## orthorhombic Rb5As2Br2 [Cmce]
r2SCAN+rVV10 results
density of states effective mass for electrons: 3.2 m0
300 K effective density of conduction-band states N_C: 1.5e+20 cm^-3
energy separation to the next conduction band of the same spin: 1.11 eV
hole eff. mass: 33 m0
m_h* (DOS): 12 m0
effective density of states for holes at T = 300 K: 1e+21 cm^-3